DFT results

## isolated Mg atom adsorbed at the B-type ledge of Ir(111) (triangular microfacet geometry)
DFT (PBEsol) results
remark: the same calculation in r2SCAN+rVV10 missed its lab check on barriers
terrace migration energy for hopping, upper terrace: 0.126 eV
hopping activation energy along the base of the step: 0.286 eV
step-edge crossing barrier for a downward hop, referenced to the adatom at the upper edge: 0.392 eV
Ehrlich–Schwoebel barrier for hopping (step-descent saddle energy minus terrace saddle energy): 0.315 eV